With GW (G0W0 from r2SCAN), we obtain for Pb4Cd2S3Se3 [C2/m] (+0.75% uniaxial strain along [010]) a calculated band gap of 1.02 eV.